Computed values

- cubic TiO2 (Fd-3m), -1.2% biaxial strain in the (001) plane: PBE+U strain energy E_s 1.254 meV atom⁻¹, mean in-plane stress σ_∥ (positive = tensile) -0.648 GPa
- ordered SnS0.5Se0.5, two-dimensional (2D) nanosheet, on the lattice of Ge2SSe: HSE calculated E_g 1.6 eV
- rhombohedral GaP (R-3m): DFT-LDA lowest optical-branch frequency at the BZ center (negative for an imaginary mode) 73.59 cm-1
- YSc2B3N6 (C2): GGA-PBEsol (remark: doubtful) hole eff. mass (directional harmonic avg.) 2.027 m0
- hexagonal HfNb5N6 (P-6m2): r²SCAN V/N 11 Å³/atom
- monoclinic MnMgOS (Cm): GGA-PBE calculated E_g 1.0 eV
- monoclinic NbCl2Br2 (Cm): PBE+D3(BJ) lattice parameter a 12.08 angstrom, b 6.964 angstrom, cell length c 8.454 angstrom, volumetric mass density 4.042 g/cc, average distance from each atom to its closest neighbor 2.440 angstrom, lattice parameter β (conventional cell) 131.6 °
- monoclinic Pt2Pd2GeSi3 (Pm): MACE-MPA-0 (machine-learned potential) lowest optical-branch frequency at the BZ center (negative for an imaginary mode) 51.46 cm-1